First-principles data

spinel LiTi2O4, double counting: following, bands: r2scan, kelvin: 600, wavelength: 5000 / r²SCAN+DMFT at 600 K with no U on the anions, paramagnetic / lowest plasmon energy (DMFT, best-conducting or mean polarization) 1.46 eV
lithiated spinel LiTiO2 / r²SCAN+DMFT at 600 K with no U on the anions, paramagnetic / lowest plasmon energy (DMFT, best-conducting or mean polarization) 1.89 eV
TiNb2O6 (P321) / r²SCAN+DMFT at 600 K with no U on the anions, paramagnetic / lowest plasmon energy (DMFT, best-conducting or mean polarization) 1.85 eV
orthorhombic CaVO3, double counting: following, bands: r2scan, kelvin: 600, wavelength: 5000 / r²SCAN+DMFT at 600 K with no U on the anions, paramagnetic / lowest plasmon energy (DMFT, best-conducting or mean polarization) 1.55 eV